DFT results

- Zr3AlN2 (P63/mmc), Sn substituting for Zr (6-fold site), 1 in 24: optPBE-vdW (remark: doubtful: the cell's symmetry or starting geometry may have kept it from a lower structure) ΔE_sub 6.68 eV
- CuAlSSe (Cc, No. 9), (010)-oriented surface, 11.5 Å slab: DFT (LDA) EA 4.00 eV